{"formula": "Rh", "sg": "Fm-3m", "case": "freestanding 1.14-nm-thick (100)-oriented thin film, 6 atomic layers thick, top surface covered by an ordered fluorine overlayer at 6.9 atoms nm⁻², T = 300 K, current ∥ [001]", "xc": "r²SCAN", "remark": "not checked against measurements", "Sharvin conductance per width GSh/W at a Fermi-level offset of -0.2 eV [G₀/nm]": 22.1, "Sharvin conductance per width GSh/W at a Fermi-level offset of -0.1 eV [G₀/nm]": 21.1, "Sharvin conductance per width GSh/W at a Fermi-level offset of +0.1 eV [G₀/nm]": 20.2, "Sharvin conductance per width GSh/W at a Fermi-level offset of +0.2 eV [G₀/nm]": 19.9}
{"formula": "Ir", "sg": "Fm-3m", "case": "freestanding 0.27-nm-thick (110)-oriented thin film, conduction along [1-10] at 300 K, 2 atomic planes thick", "xc": "r²SCAN", "remark": "not checked against measurements", "Sharvin conductance per width GSh/W at a Fermi-level offset of -0.2 eV [G₀/nm]": 5.85, "Sharvin conductance per width GSh/W at a Fermi-level offset of -0.1 eV [G₀/nm]": 6.16, "Sharvin conductance per width GSh/W at a Fermi-level offset of +0.1 eV [G₀/nm]": 6.78, "Sharvin conductance per width GSh/W at a Fermi-level offset of +0.2 eV [G₀/nm]": 7.06}
{"formula": "AsTa", "sg": "I4_1md", "case": "freestanding 0.69-nm-thick (100)-oriented thin film, conduction along [001] at 300 K, 4 atomic planes thick", "xc": "r²SCAN", "remark": "not checked against measurements; very sensitive to the Fermi level", "ballistic conductance per unit width [G₀/nm]": 0.585, "conductance per unit cross-section in the ballistic limit [×10¹⁵ S/m²]": 0.0658, "bulk-normalized ballistic conductance per area": 3.56, "(σ/τ)/(σ/τ)_bulk at equal constant τ": 1.99}
{"formula": "CoSi2", "sg": "Fm-3m", "case": "freestanding 0.61-nm-thick (111)-oriented thin film, 6 atomic layers thick, terminated on each side by Si 0.77 Å above the next Co plane before relaxation, current in the [10-1] direction at 300 K", "xc": "r²SCAN", "remark": "not checked against measurements", "ballistic conductance per unit width [G₀/nm]": 8.41, "conductance per unit cross-section in the ballistic limit [×10¹⁵ S/m²]": 1.06, "bulk-normalized ballistic conductance per area": 1.33, "(σ/τ)/(σ/τ)_bulk at equal constant τ": 1.07}
{"formula": "MoP", "sg": "P-6m2", "case": "freestanding 0.65-nm-thick (11-20)-oriented thin film, conduction along [0001] at 300 K, 4 atomic planes thick", "xc": "RPBE on rescaled r²SCAN geometries", "remark": "not checked against measurements", "Sharvin conductance per width GSh/W at a Fermi-level offset of -0.2 eV [G₀/nm]": 6.89, "Sharvin conductance per width GSh/W at a Fermi-level offset of -0.1 eV [G₀/nm]": 5.74, "Sharvin conductance per width GSh/W at a Fermi-level offset of +0.1 eV [G₀/nm]": 5.42, "Sharvin conductance per width GSh/W at a Fermi-level offset of +0.2 eV [G₀/nm]": 5.83}
{"formula": "MoSi2", "sg": "I4/mmm", "case": "freestanding 1.81-nm-thick (110)-oriented thin film, 8 atomic layers thick, top surface covered by an ordered nitrogen overlayer at 5.6 atoms nm⁻², T = 300 K, current ∥ [1-10]", "xc": "PBEsol on rescaled r²SCAN geometries", "remark": "not checked against measurements", "Sharvin conductance per width GSh/W at a Fermi-level offset of -0.2 eV [G₀/nm]": 3.58, "Sharvin conductance per width GSh/W at a Fermi-level offset of -0.1 eV [G₀/nm]": 3.94, "Sharvin conductance per width GSh/W at a Fermi-level offset of +0.1 eV [G₀/nm]": 6.19, "Sharvin conductance per width GSh/W at a Fermi-level offset of +0.2 eV [G₀/nm]": 6.15}
{"formula": "Mo", "sg": "Im-3m", "case": "freestanding 1.42-nm-thick (100)-oriented thin film, conduction along [001] at 300 K, 9 atomic planes thick", "xc": "PBEsol + non-self-consistent spin-orbit coupling on rescaled r²SCAN geometries", "remark": "not checked against measurements", "ballistic conductance per unit width [G₀/nm]": 16.7, "conductance per unit cross-section in the ballistic limit [×10¹⁵ S/m²]": 0.921, "bulk-normalized ballistic conductance per area": 0.711, "(σ/τ)/(σ/τ)_bulk at equal constant τ": 0.389}
{"formula": "AlNi", "sg": "Pm-3m", "case": "freestanding 0.72-nm-thick (100)-oriented thin film, 5 atomic layers, Al-terminated on both sides, ordered H adlayer of 6.1 atoms/nm² on the top surface, T = 300 K, transport along [010]", "xc": "PBEsol on rescaled r²SCAN geometries", "remark": "not checked against measurements", "Sharvin conductance per width GSh/W at a Fermi-level offset of -0.2 eV [G₀/nm]": 7.40, "Sharvin conductance per width GSh/W at a Fermi-level offset of -0.1 eV [G₀/nm]": 7.11, "Sharvin conductance per width GSh/W at a Fermi-level offset of +0.1 eV [G₀/nm]": 8.11, "Sharvin conductance per width GSh/W at a Fermi-level offset of +0.2 eV [G₀/nm]": 7.98}
{"formula": "Cu", "sg": "Fm-3m", "case": "freestanding 1.24-nm-thick (111)-oriented thin film, 6 atomic layers thick, top surface covered by an ordered nitrogen overlayer at 9 atoms nm⁻², T = 300 K, current ∥ [1-21]", "xc": "r²SCAN", "remark": "not checked against measurements; the adsorbed layer is unstable against desorbing as molecules", "ballistic conductance per unit width [G₀/nm]": 13.9, "conductance per unit cross-section in the ballistic limit [×10¹⁵ S/m²]": 0.872, "bulk-normalized ballistic conductance per area": 0.773, "(σ/τ)/(σ/τ)_bulk at equal constant τ": 0.486, "ballistic conductance normalised by that of the bare film for the same transport direction": 0.773}
{"formula": "RuAl", "sg": "Pm-3m", "case": "free-standing 1.05 nm thick (110) film, 5 atomic layers, with 7.9 Cl atoms/nm² adsorbed in an ordered layer on the top face, 300 K, current along [001]", "xc": "r²SCAN", "remark": "not checked against measurements; magnetic here, unlike the bulk, perhaps spuriously; functionals differ widely on its moments; the adsorbed atoms are so close that they probably repel and overlap", "Sharvin conductance per width GSh/W at a Fermi-level offset of -0.2 eV [G₀/nm]": 17.1, "Sharvin conductance per width GSh/W at a Fermi-level offset of -0.1 eV [G₀/nm]": 16.2, "Sharvin conductance per width GSh/W at a Fermi-level offset of +0.1 eV [G₀/nm]": 13.3, "Sharvin conductance per width GSh/W at a Fermi-level offset of +0.2 eV [G₀/nm]": 11.3}
{"formula": "CoSi", "sg": "P2_13", "case": "freestanding 1.1-nm-thick (100)-oriented thin film, 20-atomic-layer slab, Co/Si termination on both sides, each cleaved 0.87 Å above the next Co/Si layer, in-plane current along the less conductive <100> direction at 300 K", "xc": "PBEsol on rescaled r²SCAN geometries", "remark": "not checked against measurements; functionals differ widely on its moments", "Sharvin conductance per width GSh/W at a Fermi-level offset of -0.2 eV [G₀/nm]": 4.27, "Sharvin conductance per width GSh/W at a Fermi-level offset of -0.1 eV [G₀/nm]": 2.94, "Sharvin conductance per width GSh/W at a Fermi-level offset of +0.1 eV [G₀/nm]": 4.79, "Sharvin conductance per width GSh/W at a Fermi-level offset of +0.2 eV [G₀/nm]": 3.53}
{"formula": "Co", "sg": "P6_3/mmc", "case": "freestanding 1.06-nm-thick (10-10)-oriented thin film, 10-atomic-layer slab, Co termination on both sides, each cut 0.71 Å above the adjacent layer, 300 K, current ∥ [0001]", "xc": "r²SCAN on rescaled PBEsol geometries", "remark": "not checked against measurements", "Sharvin conductance per width GSh/W at a Fermi-level offset of -0.2 eV [G₀/nm]": 13.7, "Sharvin conductance per width GSh/W at a Fermi-level offset of -0.1 eV [G₀/nm]": 13.1, "Sharvin conductance per width GSh/W at a Fermi-level offset of +0.1 eV [G₀/nm]": 14.4, "Sharvin conductance per width GSh/W at a Fermi-level offset of +0.2 eV [G₀/nm]": 15.6}
{"formula": "Al", "sg": "Fm-3m", "case": "freestanding 1.83-nm-thick (110)-oriented thin film, conduction along [001] at 300 K, 13 atomic planes thick", "xc": "RPBE on rescaled r²SCAN geometries", "remark": "not checked against measurements", "Sharvin conductance per width GSh/W at a Fermi-level offset of -0.2 eV [G₀/nm]": 27.9, "Sharvin conductance per width GSh/W at a Fermi-level offset of -0.1 eV [G₀/nm]": 28.5, "Sharvin conductance per width GSh/W at a Fermi-level offset of +0.1 eV [G₀/nm]": 31.2, "Sharvin conductance per width GSh/W at a Fermi-level offset of +0.2 eV [G₀/nm]": 30.7}
{"formula": "W", "sg": "Im-3m", "case": "freestanding 0.67-nm-thick (110)-oriented thin film, conduction along [1-1-1] at 300 K, 3 atomic planes thick", "xc": "r²SCAN", "remark": "not checked against measurements", "Sharvin conductance per width GSh/W at a Fermi-level offset of -0.2 eV [G₀/nm]": 12.9, "Sharvin conductance per width GSh/W at a Fermi-level offset of -0.1 eV [G₀/nm]": 12.2, "Sharvin conductance per width GSh/W at a Fermi-level offset of +0.1 eV [G₀/nm]": 11.6, "Sharvin conductance per width GSh/W at a Fermi-level offset of +0.2 eV [G₀/nm]": 11.8}
{"formula": "AlCo", "sg": "Pm-3m", "case": "freestanding 0.2-nm-thick (110)-oriented thin film, 1 monolayer, 300 K, transport along [001]", "xc": "r²SCAN on rescaled PBEsol geometries", "remark": "not checked against measurements", "ballistic conductance per unit width [G₀/nm]": 2.55, "conductance per unit cross-section in the ballistic limit [×10¹⁵ S/m²]": 0.989, "bulk-normalized ballistic conductance per area": 2.38, "(σ/τ)/(σ/τ)_bulk at equal constant τ": 3.89, "percentage of ballistic conductance carried by majority-spin electrons [%]": 74}
{"formula": "AsNb", "sg": "I4_1md", "case": "freestanding 0.59-nm-thick (001)-oriented thin film, asymmetric slab of 4 atomic layers, ordered F adlayer (8.3 atoms/nm²) on the Nb-terminated top surface, 300 K, transport along the lower-conductivity in-plane <100> direction", "xc": "RPBE on rescaled r²SCAN geometries", "remark": "not checked against measurements; functionals differ widely on its moments", "ballistic conductance per unit width [G₀/nm]": 1.82, "conductance per unit cross-section in the ballistic limit [×10¹⁵ S/m²]": 0.238, "bulk-normalized ballistic conductance per area": 4.45, "(σ/τ)/(σ/τ)_bulk at equal constant τ": 1.97, "ballistic conductance normalised by that of the bare film for the same transport direction": 0.511}
{"formula": "Pt", "sg": "Fm-3m", "case": "free-standing 0.78 nm thick (100) film, 4 atomic layers, 300 K, current along [001]", "xc": "PBEsol + non-self-consistent spin-orbit coupling", "remark": "not checked against measurements", "ballistic conductance per unit width [G₀/nm]": 11.4, "conductance per unit cross-section in the ballistic limit [×10¹⁵ S/m²]": 1.12, "bulk-normalized ballistic conductance per area": 0.638, "(σ/τ)/(σ/τ)_bulk at equal constant τ": 0.460}
{"formula": "WC", "sg": "P-6m2", "case": "free-standing 0.44 nm thick (11-20) film, 3 atomic layers, 300 K, current along [1-100]", "xc": "r²SCAN", "remark": "not checked against measurements; magnetic here, unlike the bulk, perhaps spuriously; functionals differ widely on its moments; another spin state competes", "ballistic conductance per unit width [G₀/nm]": 4.02, "conductance per unit cross-section in the ballistic limit [×10¹⁵ S/m²]": 0.712, "bulk-normalized ballistic conductance per area": 2.69, "(σ/τ)/(σ/τ)_bulk at equal constant τ": 1.93, "percentage of ballistic conductance carried by majority-spin electrons [%]": 42}
{"formula": "Al3Sc", "sg": "Pm-3m", "case": "freestanding 1.42-nm-thick (111)-oriented thin film, conduction along [1-21] at 300 K, 6 atomic planes thick", "xc": "RPBE on rescaled r²SCAN geometries", "remark": "not checked against measurements", "Sharvin conductance per width GSh/W at a Fermi-level offset of -0.2 eV [G₀/nm]": 8.53, "Sharvin conductance per width GSh/W at a Fermi-level offset of -0.1 eV [G₀/nm]": 7.58, "Sharvin conductance per width GSh/W at a Fermi-level offset of +0.1 eV [G₀/nm]": 6.94, "Sharvin conductance per width GSh/W at a Fermi-level offset of +0.2 eV [G₀/nm]": 6.48}
{"formula": "PtAl", "sg": "P213", "case": "free-standing 0.49 nm thick (100) film, 4 atomic layers, both faces Al/Pt-terminated and cut 0.92 Å above the next Al/Pt layer, 300 K, current along the more conductive in-plane <100> axis", "xc": "RPBE on rescaled r²SCAN geometries", "remark": "not checked against measurements", "Sharvin conductance per width GSh/W at a Fermi-level offset of -0.2 eV [G₀/nm]": 5.64, "Sharvin conductance per width GSh/W at a Fermi-level offset of -0.1 eV [G₀/nm]": 5.33, "Sharvin conductance per width GSh/W at a Fermi-level offset of +0.1 eV [G₀/nm]": 4.42, "Sharvin conductance per width GSh/W at a Fermi-level offset of +0.2 eV [G₀/nm]": 4.50}
{"formula": "NiSi", "sg": "Pnma", "case": "free-standing 1.17 nm thick (010) film, 7 atomic layers, with 3.5 N atoms/nm² adsorbed in an ordered layer on the top face, 300 K, current along [100]", "xc": "RPBE on rescaled r²SCAN geometries", "remark": "not checked against measurements", "Sharvin conductance per width GSh/W at a Fermi-level offset of -0.2 eV [G₀/nm]": 6.85, "Sharvin conductance per width GSh/W at a Fermi-level offset of -0.1 eV [G₀/nm]": 6.73, "Sharvin conductance per width GSh/W at a Fermi-level offset of +0.1 eV [G₀/nm]": 7.20, "Sharvin conductance per width GSh/W at a Fermi-level offset of +0.2 eV [G₀/nm]": 7.78}
{"formula": "Pd2Si", "sg": "P-62m", "case": "freestanding 0.55-nm-thick (0001)-oriented thin film, 3-atomic-layer slab, Pd/Si-terminated on both sides with an as-cut spacing of 1.75 Å to the next Pd/Si layer, transport along [1-100] at 300 K", "xc": "RPBE on rescaled r²SCAN geometries", "remark": "not checked against measurements", "Sharvin conductance per width GSh/W at a Fermi-level offset of -0.2 eV [G₀/nm]": 2.64, "Sharvin conductance per width GSh/W at a Fermi-level offset of -0.1 eV [G₀/nm]": 3.39, "Sharvin conductance per width GSh/W at a Fermi-level offset of +0.1 eV [G₀/nm]": 6.40, "Sharvin conductance per width GSh/W at a Fermi-level offset of +0.2 eV [G₀/nm]": 6.10}
{"formula": "Mo2N", "sg": "I41/amd", "case": "free-standing 0.75 nm thick (101) film, 12 atomic layers, both faces Mo-terminated and cut 0.94 Å above the next Mo/N layer, 300 K, current along [1-1-1]", "xc": "r²SCAN", "remark": "not checked against measurements", "Sharvin conductance per width GSh/W at a Fermi-level offset of -0.2 eV [G₀/nm]": 6.21, "Sharvin conductance per width GSh/W at a Fermi-level offset of -0.1 eV [G₀/nm]": 5.05, "Sharvin conductance per width GSh/W at a Fermi-level offset of +0.1 eV [G₀/nm]": 5.16, "Sharvin conductance per width GSh/W at a Fermi-level offset of +0.2 eV [G₀/nm]": 4.42}
{"formula": "RuSi", "sg": "Pm-3m", "case": "free-standing 1.02 nm thick (100) film, 7 atomic layers, both faces Si-terminated, 300 K, current along [011]", "xc": "PBEsol + non-self-consistent spin-orbit coupling on rescaled r²SCAN geometries", "remark": "not checked against measurements; functionals differ widely on its moments", "ballistic conductance per unit width [G₀/nm]": 10.4, "conductance per unit cross-section in the ballistic limit [×10¹⁵ S/m²]": 0.793, "bulk-normalized ballistic conductance per area": 1.84, "(σ/τ)/(σ/τ)_bulk at equal constant τ": 0.885}